| Compound | Symmetry | Theory | Heat of formation [eV/atom] | experimental value |
|---|---|---|---|---|
| monoclinic yttrium oxytungstate (Y₂WO₆) | P2/c, no. 13 | DFT-r2SCAN | -3.32 | formation enthalpy -2929 kJ/mol |